We ran MACE-MPA-0 (machine-learned potential) on ZnPbSeTe (P3m1, no. 156) and found that its C11 is 51.51 GPa, its C12 is 20.65 GPa, its C13 is 11.47 GPa, its C33 is 30.36 GPa and its C44 is 0.30 GPa.
We ran PBEsol on Ce2BeAs2Te (P-6m2, no. 187) and found that its C11 is 58.06 GPa, its C12 is 31.09 GPa, its C13 is 37.13 GPa, its C33 is 81.25 GPa, its C44 is -8.97 GPa and its max. atomic spin moment m_s is 0.879 Bohr magnetons.